Simulation summary

HfSn$_3$S$_8$ (#10), +1% biaxial strain in the (001) plane
functional: PBE+D3(BJ)
E$_{strained}$ − E$_{unstrained}$: 1.943 meV/atom
⟨σ$_∥$⟩ (tension positive): 1.426 GPa